Within PBEsol, a (110) slab of manganese cadmium silicide (Mn$_2$CdSi) (P4/mmm, tetragonal) (3.9 Å thick film) is found to have a surface energy of 1.6 J/m2.